Simulation summary

## MnPS3 (C2/m)
r2SCAN+rVV10 results
calculated E_gap: 1.9 eV
expt.: band gap 3.0 eV (monoclinic)